| Formula | Symmetry | Functional | Result |
|---|---|---|---|
| Cu4MgNb2Te8 | #121 | r²SCAN+rVV10 | r2SCAN phonon thermal conductivity in the a direction at 300 K from Boltzmann transport theory 4.40 W/mK; phonon thermal conductivity along b at 300 K from r²SCAN Boltzmann transport calculations 4.40 W/mK; lattice thermal conductivity along the c axis at 300 K (BTE, r2SCAN) 1.08 W/mK; phonon mean free path at which the normalized cumulative κL reaches 0.5 (BTE with r2SCAN, T = 300 K) 67.2 nm; average LTC at 300 K excluding isotope scattering, from r2SCAN Boltzmann transport calculations 3.34 W/mK; Γ_4ph/Γ_total of heat-carrying phonons at 300 K (r2SCAN, BTE) 10.6 % |
| V2Mo | P-3m1 | DFT-r2SCAN | V/N 14 Å^3/atom |
| Zn2TeS | Cm | r²SCAN+rVV10 | shear modulus 30 GPa; Young modulus 77 GPa |
| ZnGaGeN3 | P21 | DFT-r2SCAN | V/N 11 Å^3/atom |